DFT results

According to PBEsol on HSE06 geometries, the tungsten-vacancy pair (WHf–VO) in ordered Hf$_{0.5}$Zr$_{0.5}$O$_{2}$ (Pc) (polar orthorhombic phase, Hf and Zr in alternate (001) planes, charge 0, spin 1, on the O site with 2 Hf and 2 Zr at a mean 2.19 Å, about C1 symmetry, nucleus: W with 6 O at 2.07 to 2.17 Å, part of the defect and with the most spin) (remark: transition-metal guests' couplings missed their lab check; the orbital term is left out, and may be large; the isotropic part lacks core polarization) has an anisotropic ¹⁸³W hyperfine coupling constant b (A∥ = a + 2b) of 7.27 MHz. At the PBEsol on HSE06 geometries level, Ba on Hf's site next to W on Hf's site in monoclinic HfO2 (P21/c) (charge -2, spin 1, about C1 symmetry, nucleus: W with 7 O at 1.94 to 2.27 Å, part of the defect and with the most spin) (remark: transition-metal guests' couplings missed their lab check; the orbital term is left out, and may be large; the isotropic part lacks core polarization) shows an anisotropic ¹⁸³W hyperfine coupling constant b (A∥ = a + 2b) of -8.61 MHz. At the DFT-HSE06 level, W on Zr's site in monoclinic ZrO2 (P21/c) (charge +1, spin 1/2, about C1 symmetry, nucleus: W with 7 O at 1.91 to 2.24 Å, part of the defect and with the most spin) (remark: transition-metal guests' couplings missed their lab check; the orbital term is left out, and may be large; the isotropic part lacks core polarization; in a test radical the isotropic part was over 25% off the all-electron value) shows an anisotropic ¹⁸³W hyperfine coupling constant b (A∥ = a + 2b) of 36.0 MHz.